[MACE-MPA-0 (machine-learned potential)] Pd2Pt2Ni3 (Cmmm): heat of formation = 0.05 eV per atom
[PET-OMAD-S (machine-learned potential)] Ge3Si4C3 (Cm): cell volume per atom = 14.2 Å³ per atom
[DFT-r2SCAN] NbPd2 (Immm), +1% uniaxial strain along [100]: cell volume per atom = 15.6 Å³ per atom
[HISS] ZrSnSSe3 (Cm), +1.6% biaxial strain in the (100) plane (remark: doubtful): theoretical band gap = 0.57 eV
[HISS] Y4BSeS2 (Imma), Imma order with 62% unlike pairs: average DOS within approximately ±0.4 eV of the Fermi level = 0.264 states/eV per atom
[HSE06+BSE] InAl5P2As4 (P3m1): median energy of optical excitations = 4.439 eV
[DFT-PBEsol] Cs6AgAuO2 (P-6m2): compression modulus = 9 GPa
[DFT-PBEsol] C2Si3 (Imma), at 1.5 GPa: theoretical band gap = 0.00 eV
[DFT-PBEsol] Ca4HfPtO8 (P2/m), -1.5% biaxial strain in the (010) plane: theoretical smallest valence-to-conduction band gap at the same k-point = 1.325 eV
[r²SCAN-L] Na2SiMoN4 (I-4), on the lattice of Na2GeMoN4 (remark: doubtful): hole effective mass mh* harmonically averaged over directions = 1.903 m_0
[DFT-HSE06] wurtzite ZnO (P63mc), +2.25% shear strain between [11-20] and [1-100]: mean nearest-neighbor separation = 1.982 Å, shortest O–neighbor distance in the first coordination shell = 1.982 Å, maximum first-shell O–neighbour separation r_max = 1.992 Å
[DFT-r2SCAN] Ti2Pd3 (Cmcm): heat of formation = -0.63 eV per atom
[DFT-HSE06] LiBi3O8 (C2/m) (remark: doubtful: it includes the strain energy of another functional's geometry): heat of formation = -0.68 eV per atom
[DFT (LDA)] CoPt2 (I4/mmm), +2% biaxial strain in the (001) plane: magnetization M = 0.85 μB/atom
[HISS] Sc2ZrNiCu2Ga3 (Imm2): theoretical band gap = 0.00 eV
[MACE-MPA-0+D3(BJ) (machine-learned potential)] Na2H4ScO4Cl (P4/nmm): compression modulus = 29 GPa